{"compound": "Cs2K2Ni3F10", "space_group": "I4/mmm", "method": "r2SCAN+rVV10", "maximum on-site magnetic moment [μB]": 1.68, "magnetisation μ0M [T]": 0.00, "magnetic energy difference ΔE = E_other − EFM (lowest-energy other order) [meV per magnetic atom]": -98}
{"compound": "Sc₄LaO₆", "space_group": "Cmcm", "system": "(001) face", "method": "r²SCAN", "surface energy σ [J m-2]": 1.26}
{"compound": "Sn₃Pt₂Zr", "space_group": "P4̄m2", "system": "(001) face", "method": "RPBE", "remark": "on (001), next to Pt", "dissociative adsorption barrier of gas-phase H₂ (RPBE) [eV]": 0.31, "H₂ dissociation TS energy (RPBE) [eV]": 0.31, "final-state energy EFS for H₂ dissociation (adjacent fragments, RPBE) [eV]": 0.20}
{"compound": "BBO (BaB₂O₄)", "space_group": "Aea2", "system": "(010) face", "method": "r2SCAN+rVV10", "E_vac − E_VBM [eV]": 5.76}
{"compound": "Mg22SnTe24", "space_group": "Amm2", "system": "(001) surface", "method": "r²SCAN", "surface energy σ [J m-2]": 0.49}
{"compound": "Ca2Sb2O5", "space_group": "P21/m", "method": "r²SCAN", "density ρ [g/cc]": 4.57, "energy above the convex hull of competing phases [meV/atom]": 88, "cohesive energy [eV/atom]": 4.84}
{"compound": "ZnRe₆Mo₂W₃Hf₆", "space_group": "C2", "method": "r²SCAN", "incompressibility [GPa]": 236}
{"compound": "MgScReN4", "space_group": "R3", "method": "r²SCAN", "incompressibility [GPa]": 67}
{"compound": "Be₈Zn₂Se₇S₃", "space_group": "P1", "system": "(201̄) face", "method": "r2SCAN+rVV10", "surface energy σ [J m-2]": 0.64}
{"compound": "MoW₃Ga₂Cu₂O₁₆", "space_group": "P1", "method": "HSE", "atomic volume [Å3/atom]": 23.1}
{"compound": "Ru₃V", "space_group": "P2₁/m", "method": "r²SCAN", "formation enthalpy [eV/atom]": -0.10}
{"compound": "SnAs₂O₇", "space_group": "P2₁/c", "method": "r²SCAN", "formation enthalpy [eV/atom]": -1.46}
{"compound": "GeWO₄", "space_group": "P2₁/c", "system": "temperature: 300", "method": "r²SCAN", "c-axis lattice thermal conductivity at 300 K from the Boltzmann transport equation with r2SCAN [W/mK]": 4.39}
{"compound": "SnHgCu₂Se₃S", "space_group": "Cm", "method": "r²SCAN", "elastic shear modulus [GPa]": 22, "Young's modulus [GPa]": 60}
{"compound": "ThGeSe₃", "space_group": "P2₁/m", "system": "(001) face", "method": "r2SCAN+D4", "surface energy σ [J m-2]": 0.21}
{"compound": "Hg2Zr12N11", "space_group": "P-3m1", "method": "r²SCAN", "calculated band gap [eV]": 0.00}
{"compound": "BaCu9Al4", "space_group": "R-3m", "method": "r²SCAN", "formation enthalpy [eV/atom]": -0.16}
{"compound": "ZnNi3O4", "space_group": "I4/mmm", "method": "HSE", "atomic volume [Å3/atom]": 9.3}
{"compound": "PtMo₂W₆Ta₈C₈N₇", "space_group": "P6̄m2", "method": "PBEsol, for its lowest face", "surface formation energy per unit area [J m-2]": 2.61, "work function [eV]": 4.84}
{"compound": "niobium pentoxide (Nb₂O₅)", "space_group": "C2", "method": "r²SCAN", "incompressibility [GPa]": 163}
{"compound": "Zr₅Ge₄", "space_group": "P2₁/c", "method": "r²SCAN", "formation enthalpy [eV/atom]": -0.92}
{"compound": "Ga₃In₁₆Sb₂₅", "space_group": "P3m1", "system": "no spin", "method": "r2SCAN+rVV10", "density ρ [g/cc]": 5.79, "cohesive energy [eV/atom]": 2.90, "electronic DOS g(EF) [per eV per atom]": 0.053}
{"compound": "copper(II) chromate (CuCrO₄)", "space_group": "Cmcm", "method": "r2SCAN+U", "total magnetic moment per atom [μ_B/atom]": 0.00}
{"compound": "V₄C₃S₂", "space_group": "P3̄m1", "system": "(0001) face", "method": "r²SCAN", "work function [eV]": 5.46}